DFT results

| Compound | Space group | Functional | Remark | V/N [A^3/atom] |
|---|---|---|---|---|
| LiFe3C | #221 | r2SCAN meta-GGA | doubtful | 11.5 |
| Sr4S3 | #166 | DFT (PBEsol) | - | 30.4 |